Calculated properties

| Formula | Symmetry | Functional | Result |
|---|---|---|---|
| BiSbSi$_{2}$O$_{7}$ | C2 | r²SCAN | median photon energy of the optical transitions 7.795 eV |
| SrRbCsH$_{4}$ | Cmcm | SCAN+rVV10 | calculated band gap 3.3 eV |